| crystal | space group | case | theory | calculated direct gap Eg,dir [eV] |
|---|---|---|---|---|
| orthorhombic Sc₄GaAlN₆ | Amm2, #38 | at the lattice parameters of Sc₄InAlN₆ | TM | 0.811 |